[HSEsol] α-Ti (space group P63/mmc) (remark: doubtful: the average over energy may be far from the value at the Fermi level itself, and can even change the other way): density of states within about 0.2 eV of the Fermi energy = 0.534 states/eV per atom
[WC] TiAu2Zn (space group P4/mmm, No. 123), lattice parameters set to TiAu2Al values: density of states within about 0.2 eV of the Fermi energy = 0.637 states/eV per atom, avg. Fermi velocity vF = 5.042 10⁵ m/s, near-EF spin polarization = 21.72 %, largest local magnetic moment (spin contribution) = 0.561 Bohr magnetons
[HSE06] LaZnGa2Al4 (space group P4/mmm, No. 123) (remark: doubtful): density of states within about 0.2 eV of the Fermi energy = 0.260 states/eV per atom
[HSE06] La2Ni4Al3Si (space group P-4m2, No. 115): density of states within about 0.2 eV of the Fermi energy = 0.550 states/eV per atom
[r²SCAN] NiAg3Al3 (space group R3m, No. 160): density of states within about 0.2 eV of the Fermi energy = 0.343 states/eV per atom
[LDA] Y4AsC2Se (space group P2/m, No. 10): density of states within about 0.2 eV of the Fermi energy = 0.417 states/eV per atom
[rMS-RPBEl] TiMn2Se6 (space group P-3m1, No. 164), at 1 GPa: density of states within about 0.2 eV of the Fermi energy = 0.287 states/eV per atom, near-EF spin polarization = 43.95 %, largest local magnetic moment (spin contribution) = 3.208 Bohr magnetons
[rSCAN] Sc6ZrTa (space group Pmm2, No. 25): density of states within about 0.2 eV of the Fermi energy = 1.350 states/eV per atom
[r²SCAN+SOC] Ti2MoGe6 (space group C222, No. 21), (001) plane strained biaxially by -1%: density of states within about 0.2 eV of the Fermi energy = 0.311 states/eV per atom, total energy per atom referenced to zero strain = 3.161 meV/atom, avg. in-plane stress (+ = tension) = -3.395 GPa
[optB88-vdW] HfIrGa5 (space group P4/mmm, No. 123): density of states within about 0.2 eV of the Fermi energy = 0.383 states/eV per atom
[r²SCAN] MgPt5P (space group P4/mmm): density of states within about 0.2 eV of the Fermi energy = 0.407 states/eV per atom
[AM05] YNi2Ga (space group P63/mmc, No. 194): density of states within about 0.2 eV of the Fermi energy = 0.568 states/eV per atom
[LDA] SrZrSb (space group I4/mmm, No. 139), (001) plane strained biaxially by +3.6%, remaining dimensions unchanged: density of states within about 0.2 eV of the Fermi energy = 0.960 states/eV per atom, total energy per atom referenced to zero strain = 29.97 meV/atom, avg. in-plane stress (+ = tension) = 4.287 GPa
[LDA] V5Cr3 (space group P4/mmm, No. 123), uniaxial strain ∥ [110]: +2%: density of states within about 0.2 eV of the Fermi energy = 1.107 states/eV per atom
[PBEsol] NiIr2Se4 (space group C2/m), -2.4% uniaxial strain along [001], other dimensions held: density of states within about 0.2 eV of the Fermi energy = 0.664 states/eV per atom, total energy per atom referenced to zero strain = 4.964 meV/atom, σ_uniaxial (tensile > 0) = -3.910 GPa
[optB88-vdW] HfZr2CoNi2Al3 (space group Amm2, No. 38), (001) plane strained biaxially by -1%: density of states within about 0.2 eV of the Fermi energy = 0.685 states/eV per atom
[LAK] CaZnSi (space group P63/mmc, No. 194), (0001) plane strained biaxially by -2.25%: density of states within about 0.2 eV of the Fermi energy = 0.219 states/eV per atom
[WC] Ti5Co4Al (space group P4/mmm, No. 123), (110) plane strained biaxially by -3% (remark: doubtful): density of states within about 0.2 eV of the Fermi energy = 1.082 states/eV per atom
[PBEsol] ScNi2Sb (space group Fm-3m, No. 225): density of states within about 0.2 eV of the Fermi energy = 0.478 states/eV per atom, avg. Fermi velocity vF = 3.699 10⁵ m/s
[SOGGA] Pu2Co (space group P-62m, No. 189): density of states within about 0.2 eV of the Fermi energy = 3.395 states/eV per atom, near-EF spin polarization = 69.89 %, largest local magnetic moment (spin contribution) = 5.128 Bohr magnetons
[optB88-vdW] Zr6CrAs2 (space group P-62m, No. 189), at 20 GPa: density of states within about 0.2 eV of the Fermi energy = 0.685 states/eV per atom
[PBEsol] MoPt2 (space group Immm, No. 71), (010) plane strained biaxially by +1%: density of states within about 0.2 eV of the Fermi energy = 0.600 states/eV per atom, avg. Fermi velocity vF = 5.355 10⁵ m/s, total energy per atom referenced to zero strain = 4.030 meV/atom, avg. in-plane stress (+ = tension) = 4.192 GPa
[SCAN+rVV10] SrCu (space group R-3m, No. 166): density of states within about 0.2 eV of the Fermi energy = 0.542 states/eV per atom, avg. Fermi velocity vF = 5.296 10⁵ m/s
[LAK] AgSc2CSn (space group P4/mmm, No. 123): density of states within about 0.2 eV of the Fermi energy = 0.350 states/eV per atom
[PBEsol] CoPt3 (space group Pm-3m), -0.5% uniaxial strain along [001]: density of states within about 0.2 eV of the Fermi energy = 1.367 states/eV per atom, avg. Fermi velocity vF = 3.370 10⁵ m/s, near-EF spin polarization = -39.83 %, largest local magnetic moment (spin contribution) = 1.901 Bohr magnetons, magnetocrystalline anisotropy energy (positive for an easy axis) = -0.029 meV/atom, Ku = -0.333 MJ/m³ [expt.: CoPt3 (phase not stated): magnetic anisotropy constant 0.38 MJ/m³ (uniaxial perpendicular Ku, polycrystalline MBE film grown on silica at 300 C); unstrained CoPt3 (Cu3Au type, Pm-3m): ordered moment 1.64 μB (for Co, atomically ordered)]
[HSE06] HfRh5 (space group Cmmm, No. 65): density of states within about 0.2 eV of the Fermi energy = 0.703 states/eV per atom
[WC] cubic SrVO3 (space group Pm-3m, No. 221): density of states within about 0.2 eV of the Fermi energy = 0.325 states/eV per atom
[r²SCAN] Ti2TaCu6 (space group P6/mmm, No. 191), at 6 GPa: density of states within about 0.2 eV of the Fermi energy = 0.447 states/eV per atom
[r²SCAN] Co7Al (space group Fm-3m): density of states within about 0.2 eV of the Fermi energy = 0.671 states/eV per atom, near-EF spin polarization = -61.84 %, largest local magnetic moment (spin contribution) = 1.874 Bohr magnetons
[WC] SrMnHgGa2 (space group P4/mmm, No. 123): density of states within about 0.2 eV of the Fermi energy = 0.402 states/eV per atom, near-EF spin polarization = -11.02 %, largest local magnetic moment (spin contribution) = 1.408 Bohr magnetons
[MS-B86bl] Fe2PtPd3Ir2 (space group Pmmm, No. 47), lattice parameters set to Fe2PtPd3Ni2 values: density of states within about 0.2 eV of the Fermi energy = 0.886 states/eV per atom, near-EF spin polarization = -0.11 %, largest local magnetic moment (spin contribution) = 3.251 Bohr magnetons
[TM] Mg2Be2S3Te (space group Pmmm, No. 47): density of states within about 0.2 eV of the Fermi energy = 0.092 states/eV per atom